Mo(110), with half a layer of O in threefold hollows (2×1), reaction Ru(EtCp)2 → C14H17Ru* + H* (by C-H scission, on the surface's metal atoms; Ru(EtCp)2 = bis(ethylcyclopentadienyl)ruthenium) at a full inhibitor layer of aniline (bound by aniline → C6H6N* + ½ H2; 3.9 per nm²), less one molecule per cell,, 1.82 nm² cell, gas at 10 Pa; transition-state theory on rev-vdW-DF2//r²SCAN+rVV10 (remark: not checked against measurements; assumes that the H is carried off; with estimated vibrations); log10 of the net rate per site in s⁻¹, ignoring competing reactions (150 °C): -10.5; log10 of the net rate per site in s⁻¹, ignoring competing reactions (250 °C): -8.7; log10 of the net rate per site in s⁻¹, ignoring competing reactions (350 °C): -7.4